DFT results

Compound & Space group & experimental value & Functional & Result \\
\hline
SrB2Se4 & Cccm & - & GGA-PBE & density 4.34 g/cm3; formation energy ΔE_cp relative to the most competing phases -7 meV atom⁻¹; energy of cohesion 4.21 eV per atom \\
KNiBO3 & P213 & - & r2SCAN+U & density 3.30 g/cm3; formation energy ΔE_cp relative to the most competing phases 70 meV atom⁻¹ \\
Cs2CaBr4 & I4/mmm & - & r²SCAN & density 3.57 g/cm3; formation energy ΔE_cp relative to the most competing phases -1 meV atom⁻¹; energy of cohesion 3.45 eV per atom \\
Fe7Be2 & R-3 & - & r²SCAN & density 6.98 g/cm3; formation energy ΔE_cp relative to the most competing phases 83 meV atom⁻¹; energy of cohesion 4.47 eV per atom; DOS at the Fermi level 0.54 per eV per atom \\
WNiSi & Cmcm & - & r²SCAN & density 12.36 g/cm3; formation energy ΔE_cp relative to the most competing phases -76 meV atom⁻¹; energy of cohesion 6.18 eV per atom; DOS at the Fermi level 0.42 per eV per atom \\
Cs2HgMnCl6 & Fm-3m & - & r2SCAN+U & density 4.28 g/cm3; formation energy ΔE_cp relative to the most competing phases 16 meV atom⁻¹ \\
K2PtCl6-type Cs2RhCl6 & - & - & r2SCAN+rVV10 & density 3.75 g/cm3; formation energy ΔE_cp relative to the most competing phases -16 meV atom⁻¹; energy of cohesion 3.26 eV per atom \\
Cs3Fe2O3F3 & Cm & - & r2SCAN+U & density 3.95 g/cm3; formation energy ΔE_cp relative to the most competing phases 89 meV atom⁻¹ \\
Li3ZnH5 & I4/mcm & - & GGA-PBE & density 1.85 g/cm3; formation energy ΔE_cp relative to the most competing phases 98 meV atom⁻¹; energy of cohesion 2.10 eV per atom \\
LiSnN & P63mc & - & vdW-DF-cx & density 5.15 g/cm3; formation energy ΔE_cp relative to the most competing phases 24 meV atom⁻¹ \\
KAgBeF5 & C2/c & - & r²SCAN & density 3.64 g/cm3; formation energy ΔE_cp relative to the most competing phases 27 meV atom⁻¹; energy of cohesion 4.07 eV per atom \\
CsTl4F5 & I4/mmm & - & r²SCAN & density 7.45 g/cm3; formation energy ΔE_cp relative to the most competing phases 51 meV atom⁻¹; energy of cohesion 3.37 eV per atom \\
CrPS3 & P31m & - & r²SCAN & density 2.99 g/cm3; formation energy ΔE_cp relative to the most competing phases 74 meV atom⁻¹; energy of cohesion 3.73 eV per atom \\
Li3Mn2Sb3O12 & P1 & - & r2SCAN+U & density 5.16 g/cm3; formation energy ΔE_cp relative to the most competing phases 26 meV atom⁻¹ \\
LiOsO3 & C2/m & - & r²SCAN & density 7.23 g/cm3; energy of cohesion 5.10 eV per atom \\
WO2Br2 & Cc & - & optB86b-vdW & density 5.55 g/cm3 \\
La5CSb3 & P63/mcm & - & r²SCAN & density 6.66 g/cm3; formation energy ΔE_cp relative to the most competing phases -15 meV atom⁻¹; energy of cohesion 5.00 eV per atom; DOS at the Fermi level 0.61 per eV per atom \\
BaLuTa2N5 & P4/mmm & - & r²SCAN & density 9.99 g/cm3; energy of cohesion 6.59 eV per atom; DOS at the Fermi level 0.06 per eV per atom \\
Pd3B & Pnma & density = 10.925 g/cm³ (X-ray) & r²SCAN & density 10.78 g/cm3; formation energy ΔE_cp relative to the most competing phases -14 meV atom⁻¹; energy of cohesion 4.89 eV per atom; DOS at the Fermi level 0.36 per eV per atom \\
K2MgH4 & I4/mmm & - & r²SCAN & density 1.63 g/cm3; formation energy ΔE_cp relative to the most competing phases -6 meV atom⁻¹; energy of cohesion 2.17 eV per atom \\
BiHgO2I & C2/c & - & r2SCAN+rVV10 & density 8.36 g/cm3; formation energy ΔE_cp relative to the most competing phases 28 meV atom⁻¹; energy of cohesion 2.93 eV per atom \\
LiAlSi2O6 & P1 & LiAlSi2O6 (spodumene, C2/c): density = 3.18 g/cm³ (natural gem) & GGA-PBE & density 1.99 g/cm3; formation energy ΔE_cp relative to the most competing phases 21 meV atom⁻¹; energy of cohesion 6.06 eV per atom \\
Pd4BiSb12 & P1 & - & r²SCAN & density 8.02 g/cm3; formation energy ΔE_cp relative to the most competing phases 85 meV atom⁻¹; energy of cohesion 3.06 eV per atom; DOS at the Fermi level 0.39 per eV per atom \\
Sc3Sb & Pm-3m & - & GGA-PBE & density 4.69 g/cm3; formation energy ΔE_cp relative to the most competing phases 106 meV atom⁻¹; energy of cohesion 4.25 eV per atom; DOS at the Fermi level 1.14 per eV per atom \\